We ran r2SCAN on CuFe2Rh3 (No. 164) and found that its Fe 3d partial density of states at the Fermi level per eV per Fe atom is 0.37, its Rh 4d partial density of states at the Fermi level per eV per Rh atom is 0.61 and its Cu 3d partial density of states at the Fermi level per eV per Cu atom is 0.52. We ran r2SCAN on K3NpS6V2 (No. 12) and found that its Np 6d partial density of states at the Fermi level per eV per Np atom is 0.068, its Np 5f partial density of states at the Fermi level per eV per Np atom is 0.57, its V 3d partial density of states at the Fermi level per eV per V atom is 2.72 and its S 3p partial density of states at the Fermi level per eV per S atom is 0.10.